Calculated properties

GeSe, neutral Ge vacancy in a sheet, 36-atom cell, Se-rich | PBEsol | E_form: 0.50 eV
ferroelectric TaLiO3(11-20), 7.8-Å-thick slab | r2SCAN | surface energy: 1.54 J m⁻²